Computed values

- bare Cu2O(111), C atom (bonded to H, 2 C and Ru; one of 6 alike) of intact adsorbed Ru(EtCp)2, coverage 0.81 per nm²: r²SCAN on r²SCAN+rVV10 geometries (remark: another termination may be more stable; the surface is metastable, as it has a lower form) Bader charge on C in the ground state -0.10 e, Bader charge on core-ionised C, counting the hole's positive charge -1.21 e, Bader electrons gained by the adsorbate upon core-hole creation (overestimates the charge transfer) 0.17, CLS_max − CLS_min for C 1s over like atoms (initial state) 0.22 eV
- pristine Cu(111), C atom (bonded to 2 H, C and Ru) of intact adsorbed RuCpEt(CO)2, surface coverage 1.14 nm⁻²: r²SCAN on r²SCAN+rVV10 geometries Bader charge on C in the ground state -0.10 e, Bader charge on core-ionised C, counting the hole's positive charge -1.03 e, Bader electrons gained by the adsorbate upon core-hole creation (overestimates the charge transfer) 0.76